tetragonal Cs$_2$ThBrCl$_4$I (space group No. 107) | optB88-vdW (remark: doubtful: it includes the strain energy of another functional's geometry) | enthalpy of mixing ΔH$_{mix}$ from the I4mm end members Cs$_2$ThBr$_5$I and Cs$_2$ThCl$_5$I -1.728 meV/atom
orthorhombic ThCs₂Br₂Cl₃I (space group Fmm2, orthorhombic) | DFT (PBEsol) (remark: doubtful: the cell and its end members may not have kept one structure) | enthalpy of mixing ΔH$_{mix}$ from the I4mm end members Cs$_2$ThBr$_5$I and Cs$_2$ThCl$_5$I 0.970 meV/atom